* K (space group Fm-3m), neutral H interstitial, 27-atom cell: PBEsol DOS within ~0.4 eV of E$_{F}$ 0.720 states/eV per atom
* Ge$_{2}$SiC (space group P3m1), Ga replacing Ge (next to 1 C), substituted fraction x = 1/18: PBE+D3(BJ) DOS within ~0.4 eV of E$_{F}$ 0.166 states/eV per atom
* Al$_{5}$BN$_{4}$P$_{2}$ (space group P3m1), Se replacing P (3-fold site), substituted fraction x = 1/8: PBE+D3 DOS within ~0.4 eV of E$_{F}$ 0.115 states/eV per atom
* D022 HfAl$_{3}$ (space group I4/mmm): PBE DOS within ~0.4 eV of E$_{F}$ 0.331 states/eV per atom
* MnFePd$_{3}$Ni$_{3}$ (space group P$\bar{4}$m2), neutral Mn vacancy, calculated in a cell of 32 atoms: PBEsol DOS within ~0.4 eV of E$_{F}$ 0.833 states/eV per atom, spin polarisation in the vicinity of the Fermi level -34.40 %, total magnetization of the cell 34.54 μB, maximum spin magnetic moment on a single atom 3.694 μB
* NbSi$_{2}$ (space group P3$_{1}$12), Ta replacing Nb, substituted fraction x = 1/9: LDA DOS within ~0.4 eV of E$_{F}$ 0.318 states/eV per atom
* MnP-type PtGe: PBE DOS within ~0.4 eV of E$_{F}$ 0.288 states/eV per atom
* IrWO$_{5}$ (space group Amm2): PBEsol DOS within ~0.4 eV of E$_{F}$ 0.300 states/eV per atom
* hP12-WB2 (space group P63/mmc), neutral B vacancy (site 3 of 3), 48-atom cell: PBEsol DOS within ~0.4 eV of E$_{F}$ 0.278 states/eV per atom
* Ti3Co3Si2Ge (space group P-6): AM05 DOS within ~0.4 eV of E$_{F}$ 0.749 states/eV per atom
* RuO2 (space group Pa-3), Cl substituting for O, 1 in 16: LDA (remark: doubtful: the average over energy may be far from the value at the Fermi level itself, and can even change the other way) DOS within ~0.4 eV of E$_{F}$ 0.503 states/eV per atom
* Pt$_{2}$SSe$_{2}$Te (space group Pm), Sb replacing Te, substituted fraction x = 1/4: optB88-vdW (remark: doubtful: it relaxed to a cell whose proportions differ from the given one's by over 8%) DOS within ~0.4 eV of E$_{F}$ 0.262 states/eV per atom
* IrPtSi$_{2}$ (space group P2$_{1}$/m), Ga replacing Si (6-fold site), 25% Ga substitution: r2SCAN DOS within ~0.4 eV of E$_{F}$ 0.220 states/eV per atom
* NbC (space group Immm): PBE DOS within ~0.4 eV of E$_{F}$ 0.379 states/eV per atom
* B1 InN, neutral interstitial H atom, calculated in a cell of 32 atoms: PW91 DOS within ~0.4 eV of E$_{F}$ 0.053 states/eV per atom
* Ti2SeS (space group Imm2): GFN1-xTB (tight binding) DOS within ~0.4 eV of E$_{F}$ 3.135 states/eV per atom
* Nb$_{4}$CoSi (space group P4/mcc): PBEsol DOS within ~0.4 eV of E$_{F}$ 0.907 states/eV per atom
* Na$_{2}$Ti$_{2}$Sb$_{2}$O (space group I4/mmm), neutral Sb self-interstitial, calculated in a cell of 35 atoms: r2SCAN+rVV10 DOS within ~0.4 eV of E$_{F}$ 0.401 states/eV per atom
* EuGe2-type CaSi$_{2}$, In replacing Si, substituted fraction x = 1/18: revPBE+D3(BJ) DOS within ~0.4 eV of E$_{F}$ 0.185 states/eV per atom
* TaMoS$_{4}$ (space group P$\bar{6}$m2), Re replacing Mo, substituted fraction x = 1/4: r2SCAN+rVV10 DOS within ~0.4 eV of E$_{F}$ 0.388 states/eV per atom
* ordered W$_{0.5}$Mo$_{0.5}$N (space group Pmm2), Sb replacing W, 25% Sb substitution: revPBE DOS within ~0.4 eV of E$_{F}$ 0.454 states/eV per atom
* PtCoCu$_{4}$Ni$_{2}$ (space group P4/mmm): BLYP DOS within ~0.4 eV of E$_{F}$ 1.108 states/eV per atom, spin polarisation in the vicinity of the Fermi level -48.02 %, maximum spin magnetic moment on a single atom 1.665 μB
* Mn$_{2}$AlB$_{2}$ MAB phase (space group Cmmm), Pb replacing Al, 20% Pb substitution: PBEsol DOS within ~0.4 eV of E$_{F}$ 0.630 states/eV per atom, spin polarisation in the vicinity of the Fermi level 10.36 %, total magnetization of the cell 4.027 μB, maximum spin magnetic moment on a single atom 0.410 μB
* Mn$_{3}$Fe$_{3}$Co$_{2}$ (space group P$\bar{4}$m2), Cr replacing Mn (next to 4 Fe and 4 Mn), substituted fraction x = 1/12: PBEsol (remark: doubtful) DOS within ~0.4 eV of E$_{F}$ 1.030 states/eV per atom, spin polarisation in the vicinity of the Fermi level 21.01 %, total magnetization of the cell 56.62 μB, maximum spin magnetic moment on a single atom 2.483 μB
* CaCu5-type LaNi5 (space group P6/mmm), Mn substituting for Ni (8-fold site), 1 in 30: PBEsol DOS within ~0.4 eV of E$_{F}$ 1.062 states/eV per atom, spin polarisation in the vicinity of the Fermi level -18.88 %, total magnetization of the cell 9.054 μB, maximum spin magnetic moment on a single atom 2.856 μB
* TiMoS$_{2}$Te$_{2}$ (space group P3m1), P replacing S (next to 3 Mo), substituted fraction x = 1/8: r2SCAN+D3(BJ) DOS within ~0.4 eV of E$_{F}$ 0.392 states/eV per atom
* Cr$_{3}$NiSb$_{4}$ (space group P$\bar{3}$m1), As replacing Sb (next to 6 Cr), 6.25% As substitution: r2SCAN+rVV10 DOS within ~0.4 eV of E$_{F}$ 0.460 states/eV per atom, spin polarisation in the vicinity of the Fermi level 15.55 %, total magnetization of the cell 39.98 μB, maximum spin magnetic moment on a single atom 3.380 μB
* Mo6IrAu (space group Pm-3), Pt substituting for Au, 1 in 4: PBEsol (remark: doubtful: the average over energy may be far from the value at the Fermi level itself, and can even change the other way) DOS within ~0.4 eV of E$_{F}$ 1.060 states/eV per atom
* SnPtSSe3 (space group P3m1), neutral Cu interstitial, 24-atom cell: SCAN DOS within ~0.4 eV of E$_{F}$ 0.200 states/eV per atom
* HfTaCN (space group R3m), neutral interstitial H atom, calculated in a cell of 28 atoms: LDA DOS within ~0.4 eV of E$_{F}$ 0.281 states/eV per atom
* ordered LaAl$_{1.5}$In$_{0.5}$ (space group Pmm2), Ge replacing Al (next to 3 Al), substituted fraction x = 1/12: PBE DOS within ~0.4 eV of E$_{F}$ 0.621 states/eV per atom
* MoAl$_{5}$ (space group C2/c), Ge replacing Al (next to 10 Al and 2 Mo), substituted fraction x = 1/30: PBE DOS within ~0.4 eV of E$_{F}$ 0.288 states/eV per atom